Computed values

monoclinic GePt$_{2}$Sc$_{2}$Si$_{3}$ (Cm, No. 8)
functional: r2SCAN meta-GGA
resistivity times mean free path along worst axis: 29.9 ×10⁻¹⁶ Ω m²